Computed values

köttigite (Zn3(AsO4)2·8H2O) / r2SCAN+rVV10 / electrons per atom (filled shells, As 4p) 1.2 / band centre from the valence band top (filled shells, As 4p) -4.63 eV / electrons per atom (filled shells, O 2p) 5.1 / band centre from the valence band top (filled shells, O 2p) -3.35 eV
La4AuSn8 (Pmm2) / r2SCAN meta-GGA / electrons per atom (filled shells, Sn 5s) 1.4 / band centre from the Fermi level (filled shells, Sn 5s) -7.04 eV / electrons per atom (filled shells, Sn 5p) 2.7 / band centre from the Fermi level (filled shells, Sn 5p) -2.24 eV
orthorhombic As3 La1 Si1 (Pbca) / r2SCAN meta-GGA / electrons per atom (filled shells, La 5d) 2.0 / electrons per atom (filled shells, La 4f) 0.2 / band centre from the Fermi level (filled shells, La 4f) -1.22 eV / electrons per atom (filled shells, Si 3p) 2.5 / electrons per atom (filled shells, As 4s) 1.6 / band centre from the Fermi level (filled shells, As 4s) -10.26 eV
cubic N12 P6 Se1 Zn4 (I-43m) / r2SCAN meta-GGA / electrons per atom (filled shells, Zn 3d) 10 / band centre from the valence band top (filled shells, Zn 3d) -4.98 eV / electrons per atom (filled shells, P 3p) 1.4 / band centre from the valence band top (filled shells, P 3p) -6.70 eV / electrons per atom (filled shells, N 2p) 4.5 / band centre from the valence band top (filled shells, N 2p) -3.54 eV
orthorhombic Rh1 Sc3 (Pnma) / r2SCAN meta-GGA / electrons per atom (filled shells, Sc 3d) 1.8 / band centre from the Fermi level (filled shells, Sc 3d) -1.63 eV / electrons per atom (filled shells, Rh 4d) 8.4 / band centre from the Fermi level (filled shells, Rh 4d) -3.05 eV
triclinic Er(IO3)3·2H2O (P-1) / r2SCAN+rVV10 / electrons per atom (filled shells, Er 5d) 1.2 / band centre from the valence band top (filled shells, Er 5d) -3.34 eV / electrons per atom (filled shells, H 1s) 0.4 / band centre from the valence band top (filled shells, H 1s) -6.62 eV / electrons per atom (filled shells, I 5p) 2.2 / band centre from the valence band top (filled shells, I 5p) -4.85 eV
rhombohedral Au4 Cu1 In2 Sr1 (R-3m) / r2SCAN meta-GGA / electrons per atom (filled shells, Cu 3d) 9.8 / band centre from the Fermi level (filled shells, Cu 3d) -2.38 eV / electrons per atom (filled shells, Au 5d) 9.7 / band centre from the Fermi level (filled shells, Au 5d) -4.73 eV / electrons per atom (filled shells, In 5s) 1.4 / band centre from the Fermi level (filled shells, In 5s) -5.79 eV
tetragonal Br1 Co2 Na5 S4 (I4mm) / r2SCAN meta-GGA / electrons per atom (filled shells, Co 3d) 7.4 / band centre from the valence band top (filled shells, Co 3d) -2.26 eV / electrons per atom (filled shells, S 3p) 5.2 / band centre from the valence band top (filled shells, S 3p) -2.72 eV / electrons per atom (filled shells, Br 4p) 5.7 / band centre from the valence band top (filled shells, Br 4p) -3.39 eV
La3SbP (Pnma) / r2SCAN+rVV10 / electrons per atom (filled shells, Sb 5p) 3.7 / band centre from the Fermi level (filled shells, Sb 5p) -2.54 eV / electrons per atom (filled shells, P 3p) 3.6 / band centre from the Fermi level (filled shells, P 3p) -2.86 eV
monoclinic C3H9AlCl3P (P21/m) / r2SCAN+rVV10 / electrons per atom (filled shells, Cl 3p) 5.5 / band centre from the valence band top (filled shells, Cl 3p) -1.38 eV
triclinic Co1 Mg4 O5 (P-1) / r2SCAN+U / electrons per atom (filled shells, Co 3d) 7.2 / band centre from the valence band top (filled shells, Co 3d) -2.44 eV / electrons per atom (filled shells, O 2p) 5.5 / band centre from the valence band top (filled shells, O 2p) -2.79 eV
orthorhombic H3 N1 O3 S1 (Pbca) / r2SCAN+rVV10 / electrons per atom (filled shells, O 2p) 4.8 / band centre from the valence band top (filled shells, O 2p) -2.45 eV